formula & case & theory & remark & result \\
\hline
amorphous ternary oxide containing indium and gallium in a mole ratio of 3 to 1 & In atom (bonded to 5 O; 2.63 Å from the defect) at an O vacancy (charge +2; the missing O was bonded to 3 In; nearest metals In at 2.3 Å, In at 2.5 Å, In at 2.6 Å, In at 2.6 Å and Ga at 3.5 Å) & r2SCAN & not checked against measurements; a learned potential made the glass; without the cell's charged background, about 0.2 eV higher per unit of positive charge; with the core hole its sign may differ & initial-state chemical shift of the In 1s binding energy from its mean in the defect-free film 0.33 eV; In 1s binding energy shift in the initial-state approximation, relative to the same atom without the defect 0.20 eV \\
melt-quenched amorphous InGaZnO$_4$ (quench rate 270 K/ps) & In atom (bonded to 6 O; 3.80 Å from the defect) at an O vacancy (charge 0; the missing O was bonded to 1 In, 2 Ga and 1 Zn; nearest metals In at 1.2 Å, Ga at 1.7 Å, Ga at 2.3 Å, Zn at 2.6 Å and In at 3.6 Å) & r2SCAN & not checked against measurements; a learned potential made the glass; with the core hole its sign may differ & initial-state chemical shift of the In 1s binding energy from its mean in the defect-free film 0.12 eV; In 1s binding energy shift in the initial-state approximation, relative to the same atom without the defect 0.11 eV \\
amorphous In-Ga-Zn oxide (In:Ga:Zn = 2:1:1) & In atom (bonded to 5 O; 3.85 Å from the defect) at interstitial H (charge +1; as a hydroxyl; nearest metals In at 2.4 Å, In at 2.5 Å, Ga at 2.6 Å, In at 2.8 Å and In at 3.0 Å) & r2SCAN & not checked against measurements; a learned potential made the glass; without the cell's charged background, about 0.2 eV higher per unit of positive charge; with the core hole its sign may differ & initial-state chemical shift of the In 1s binding energy from its mean in the defect-free film 0.25 eV; In 1s binding energy shift in the initial-state approximation, relative to the same atom without the defect 0.09 eV \\
a-In–Ga–Zn–O with cation ratio In:Ga:Zn = 4:2:3 & In atom (bonded to 5 O and 1 H; to 5 O without the defect; 1.87 Å from the defect) at an O vacancy holding one H (charge -1; as H on metal; the missing O was bonded to 2 In and 1 Ga; nearest metals In at 1.9 Å, In at 2.1 Å, Ga at 2.9 Å, In at 3.1 Å and Ga at 3.2 Å) & r2SCAN & not checked against measurements; a learned potential made the glass; it may ionize in a larger cell; metals trap two of the electrons, and in HSE06 such forms are almost never as stable as charge +1; includes a lasting rearrangement of the glass; without the cell's charged background, about 0.2 eV higher per unit of positive charge; with the core hole its sign may differ & initial-state chemical shift of the In 1s binding energy from its mean in the defect-free film 0.14 eV; In 1s binding energy shift in the initial-state approximation, relative to the same atom without the defect -0.08 eV \\
amorphous In2O3 & In atom (bonded to 5 O; to 6 O without the defect; 2.33 Å from the defect) at an O vacancy (charge +2; the missing O was bonded to 3 In; nearest metals In at 2.1 Å, In at 2.1 Å, In at 2.3 Å, In at 3.5 Å and In at 3.6 Å) & r2SCAN & not checked against measurements; a learned potential made the glass; includes a lasting rearrangement of the glass; without the cell's charged background, about 0.2 eV higher per unit of positive charge; with the core hole its sign may differ & initial-state chemical shift of the In 1s binding energy from its mean in the defect-free film 0.36 eV; In 1s binding energy shift in the initial-state approximation, relative to the same atom without the defect 0.26 eV \\
a-In–Ga–Zn–O with cation ratio In:Ga:Zn = 2:2:1 & In atom (neighbours O at 2.12, 2.13, 2.13, 2.14, 2.34 and 2.61 Å; nearest metal Ga at 3.18 Å), sample 1, generated by quenching, no defect introduced & r2SCAN & not checked against measurements; a learned potential made the glass & initial-state chemical shift of the In 1s binding energy from its mean in the defect-free film 0.23 eV \\
amorphous In-Zn oxide (In:Zn = 5:1) & In atom (bonded to 6 O; 3.48 Å from the defect) at interstitial H (charge -1; as a hydroxyl; nearest metals In at 2.5 Å, In at 2.6 Å, In at 2.6 Å, In at 2.7 Å and In at 3.0 Å) & r2SCAN & not checked against measurements; a learned potential made the glass; it may ionize in a larger cell; metals trap two of the electrons, and in HSE06 such forms are almost never as stable as charge +1; includes a lasting rearrangement of the glass; without the cell's charged background, about 0.2 eV higher per unit of positive charge; with the core hole its sign may differ & initial-state chemical shift of the In 1s binding energy from its mean in the defect-free film -0.53 eV; In 1s binding energy shift in the initial-state approximation, relative to the same atom without the defect -0.10 eV \\
amorphous In-Ga oxide (In:Ga = 2:1) & In atom (bonded to 5 O; 3.13 Å from the defect) at interstitial H (charge +1; as a hydroxyl; nearest metals Ga at 2.3 Å, Ga at 2.5 Å, In at 2.7 Å, In at 3.1 Å and In at 3.3 Å) & r2SCAN & not checked against measurements; a learned potential made the glass; includes a lasting rearrangement of the glass; without the cell's charged background, about 0.2 eV higher per unit of positive charge; with the core hole its sign may differ & initial-state chemical shift of the In 1s binding energy from its mean in the defect-free film -0.20 eV; In 1s binding energy shift in the initial-state approximation, relative to the same atom without the defect -0.07 eV \\
a-In–Ga–Zn–O with cation ratio In:Ga:Zn = 3:1:1 & In atom (bonded to 7 O; 2.93 Å from the defect) at interstitial H (charge -1; as a hydroxyl; nearest metals In at 2.5 Å, In at 2.6 Å, In at 2.7 Å, Zn at 2.8 Å and In at 2.8 Å) & r2SCAN & not checked against measurements; a learned potential made the glass; metals trap two of the electrons, and in HSE06 such forms are almost never as stable as charge +1; includes a lasting rearrangement of the glass; without the cell's charged background, about 0.2 eV higher per unit of positive charge; with the core hole its sign may differ & initial-state chemical shift of the In 1s binding energy from its mean in the defect-free film 0.35 eV; In 1s binding energy shift in the initial-state approximation, relative to the same atom without the defect 0.11 eV \\
a-In–Ga–Zn–O with cation ratio In:Ga:Zn = 4:1:1 & In atom (with a share of the trapped electrons; neighbours O at 2.15, 2.16, 2.30, 2.37 and 2.48 Å; nearest metal In at 2.82 Å; 2.36 Å from the defect) at interstitial H (charge -1; as a hydroxyl; nearest metals In at 2.4 Å, Zn at 2.5 Å, In at 2.5 Å, In at 2.8 Å and In at 2.9 Å) & r2SCAN & not checked against measurements; a learned potential made the glass; metals trap two of the electrons, and in HSE06 such forms are almost never as stable as charge +1; includes a lasting rearrangement of the glass; without the cell's charged background, about 0.2 eV higher per unit of positive charge; with the core hole its sign may differ & initial-state chemical shift of the In 1s binding energy from its mean in the defect-free film 0.40 eV; In 1s binding energy shift in the initial-state approximation, relative to the same atom without the defect -0.14 eV \\
a-In–Ga–Zn–O with cation ratio In:Ga:Zn = 2:1:2 & In atom (bonded to 6 O; 3.11 Å from the defect) at interstitial H (charge +1; as a hydroxyl; nearest metals Zn at 2.4 Å, Zn at 2.5 Å, In at 2.8 Å, Ga at 3.0 Å and In at 3.1 Å) & r2SCAN & not checked against measurements; a learned potential made the glass; without the cell's charged background, about 0.2 eV higher per unit of positive charge; with the core hole its sign may differ & initial-state chemical shift of the In 1s binding energy from its mean in the defect-free film 0.01 eV; In 1s binding energy shift in the initial-state approximation, relative to the same atom without the defect 0.14 eV \\
a-In–Ga–Zn–O with cation ratio In:Ga:Zn = 10:1:1 & In atom (bonded to 6 O; 2.66 Å from the defect) at an O vacancy holding two H (charge +2; as one H on metal and a hydroxyl; the missing O was bonded to 3 In; nearest metals In at 1.8 Å, In at 2.3 Å, In at 2.3 Å, In at 3.2 Å and In at 3.6 Å) & r2SCAN & not checked against measurements; a learned potential made the glass; without the cell's charged background, about 0.2 eV higher per unit of positive charge; with the core hole its sign may differ & initial-state chemical shift of the In 1s binding energy from its mean in the defect-free film 0.07 eV; In 1s binding energy shift in the initial-state approximation, relative to the same atom without the defect 0.14 eV \\
a-In–Ga–Zn–O with cation ratio In:Ga:Zn = 5:1:3 & In atom (bonded to 5 O; to 6 O without the defect; 3.92 Å from the defect) at interstitial H (charge -1; as a hydroxyl; nearest metals Zn at 2.4 Å, In at 2.5 Å, In at 2.6 Å, In at 2.9 Å and In at 3.1 Å) & r2SCAN & not checked against measurements; a learned potential made the glass; it may ionize in a larger cell; metals trap two of the electrons, and in HSE06 such forms are almost never as stable as charge +1; includes a lasting rearrangement of the glass; without the cell's charged background, about 0.2 eV higher per unit of positive charge; with the core hole its sign may differ & initial-state chemical shift of the In 1s binding energy from its mean in the defect-free film 0.25 eV; In 1s binding energy shift in the initial-state approximation, relative to the same atom without the defect -0.07 eV \\
amorphous In-Ga-Zn oxide (In:Ga:Zn = 2:1:3) & In atom (with a share of the trapped electrons; neighbours O at 2.14, 2.21 and 2.30 Å; nearest metal Zn at 2.83 Å; 2.73 Å from the defect) at interstitial H (charge -1; as a hydroxyl; nearest metals Zn at 2.5 Å, Zn at 2.5 Å, Zn at 2.6 Å, In at 2.7 Å and In at 2.7 Å) & r2SCAN & not checked against measurements; a learned potential made the glass; metals trap two of the electrons, and in HSE06 such forms are almost never as stable as charge +1; includes a lasting rearrangement of the glass; without the cell's charged background, about 0.2 eV higher per unit of positive charge; with the core hole its sign may differ & initial-state chemical shift of the In 1s binding energy from its mean in the defect-free film 0.19 eV; In 1s binding energy shift in the initial-state approximation, relative to the same atom without the defect 0.27 eV \\
a-In–Ga–Zn–O with cation ratio In:Ga:Zn = 1:1:4 & In atom (with a share of the trapped electrons; neighbours O at 2.08, 2.12 and 2.15 Å; nearest metal In at 2.77 Å; 4.23 Å from the defect) at interstitial H (charge -1; as a hydroxyl; nearest metals Ga at 2.5 Å, Zn at 2.7 Å, In at 2.8 Å, Ga at 3.4 Å and Zn at 3.6 Å) & r2SCAN & not checked against measurements; a learned potential made the glass; metals trap two of the electrons, and in HSE06 such forms are almost never as stable as charge +1; includes a lasting rearrangement of the glass; without the cell's charged background, about 0.2 eV higher per unit of positive charge; with the core hole its sign may differ & initial-state chemical shift of the In 1s binding energy from its mean in the defect-free film -0.01 eV; In 1s binding energy shift in the initial-state approximation, relative to the same atom without the defect 0.35 eV \\
amorphous In-Ga-Zn oxide (In:Ga:Zn = 5:1:6) & In atom (bonded to 6 O; 3.83 Å from the defect) at interstitial H (charge -1; as H on metal; nearest metals Zn at 1.7 Å, Zn at 1.8 Å, Zn at 2.7 Å, Zn at 3.1 Å and Zn at 3.2 Å) & r2SCAN & not checked against measurements; a learned potential made the glass; usually not the lowest form at this charge; without the cell's charged background, about 0.2 eV higher per unit of positive charge; with the core hole its sign may differ & initial-state chemical shift of the In 1s binding energy from its mean in the defect-free film -0.56 eV; In 1s binding energy shift in the initial-state approximation, relative to the same atom without the defect -0.08 eV \\